1. InGa₃As₄ in No. 38: PET-OMat-S+D3(BJ) (machine-learned potential) mixing enthalpy with respect to P42/mnm InAs and P42/mnm GaAs 16.57 meV per atom